Calculations on SrMg6Au4 (P-6m2) with r2SCAN yield a permittivity at 633 nm (ε1) of -15 and a permittivity at 633 nm (ε2) of 13. Calculations on In₂MnSbO₈ (Cmmm) with r2SCAN+U yield a permittivity at 633 nm (ε1) of 5.4 and a permittivity at 633 nm (ε2) of 0.93. Calculations on Pd7Sn (Fm-3m) with r2SCAN yield a permittivity at 633 nm (ε1) of -12 and a permittivity at 633 nm (ε2) of 20. With r2SCAN, we obtain for Pd₂Rh₃ (R-3m) a permittivity at 633 nm (ε1) of -31 and a permittivity at 633 nm (ε2) of 26. With r2SCAN, we obtain for NiCoAs₄ (P2/m) a permittivity at 633 nm (ε1) of 18 and a permittivity at 633 nm (ε2) of 23. Calculations on PbZr₃O (Cmcm) with r2SCAN yield a permittivity at 633 nm (ε1) of 1.6 and a permittivity at 633 nm (ε2) of 19. With r2SCAN, we obtain for PdPtAuZn (P4mm) a permittivity at 633 nm (ε1) of -7.2 and a permittivity at 633 nm (ε2) of 21. Calculations on W₇V₂ (P-3m1) with r2SCAN yield a permittivity at 633 nm (ε1) of -0.92 and a permittivity at 633 nm (ε2) of 24.